DFT results

r²SCAN+U gives LuFe4Hf3O12 (Pc, no. 7) a volumetric mass density of 8.25 g cm⁻³ and a decomposition energy (negative if stable) of 48 meV/atom. DFT (r2SCAN) predicts that Na2PdC2 (P4/mmm, no. 123) has a volumetric mass density of 4.02 g cm⁻³, a decomposition energy (negative if stable) of 87 meV/atom, an E_coh of 4.26 eV per atom and a DOS at the Fermi level of 0.04 per eV per atom.